Simulation summary

B1 La1 Pt3 [Imma] was studied in r2SCAN, where its CIELAB lightness L* equals 76, its a* equals 2, its b* coordinate in CIELAB colour space equals -1 and its C* value in CIELAB color space equals 2.

Within r2SCAN+rVV10, Ag1 Br5 Ca1 K2 [Cmc2_1] is found to have an electron effective mass of 0.37 m₀.

Co1 Ga3 Hf4 [Pmm2] was studied in r2SCAN, where its magnitude of ms(Co) with SOC equals 1.18 μB.

Eu1 O3 Se1 [Pnma] was studied in r2SCAN, where its effective density of states at the valence band edge at 300 K equals 2.5e+21 cm⁻³ and its separation of the two highest valence bands in the VBM spin channel equals 0.00 eV.